Calculated properties

At the r²SCAN+rVV10 level, LaOF(001) grown on Ru(10$\bar{1}$0) (remark: this method missed its lab check) shows a static permittivity of the film's bulk crystal along the normal of 10.7 and an electronic permittivity of the film's bulk crystal along the normal of 3.15. According to r²SCAN+rVV10, cubic C(111) grown on CoSi$_2$(111) (remark: this method missed its lab check) has a static permittivity of the film's bulk crystal along the normal of 5.79 and an electronic permittivity of the film's bulk crystal along the normal of 5.79. At the r²SCAN+rVV10 level, cubic HfO$_2$(110) grown on Ni(110) (remark: this method missed its lab check) shows a static permittivity of the film's bulk crystal along the normal of 31.9 and an electronic permittivity of the film's bulk crystal along the normal of 4.93. According to r²SCAN+rVV10, tetragonal ZrO$_2$(100) (distorted by relaxation) grown on WC(11$\bar{2}$0) (remark: this method missed its lab check) has a static permittivity of the film's bulk crystal along the normal of 65.0 and an electronic permittivity of the film's bulk crystal along the normal of 5.29.